With DFT (r2SCAN), we obtain for Ca2AgAu2Zn intermetallic [Ibam, No. 72] a DOS(E_F) of 0.49 per eV per atom. With DFT (r2SCAN), we obtain for Y2NbNi9 intermetallic [P4/mmm, No. 123] a DOS(E_F) of 0.23 per eV per atom. Calculations on Mg2HfPd8 [C2/m] with DFT (r2SCAN) yield a DOS(E_F) of 0.46 per eV per atom. With DFT (r2SCAN), we obtain for CrAlGe [Fdd2] a DOS(E_F) of 0.39 per eV per atom. Calculations on La2Pd6AsP [Pmmn, No. 59] with DFT (r2SCAN) yield a DOS(E_F) of 0.37 per eV per atom. With r2SCAN+rVV10, we obtain for the rubidium gold plutonium telluride RbAuPuTe3 [Cmcm, No. 63] a DOS(E_F) of 0.27 per eV per atom. Calculations on the barium copper bismuth antimonide BaCu2BiSb [P4/nmm, No. 129] with r2SCAN+rVV10 yield a DOS(E_F) of 0.31 per eV per atom. With DFT (r2SCAN), we obtain for Sc6Ni2Au [Immm] a DOS(E_F) of 1.03 per eV per atom.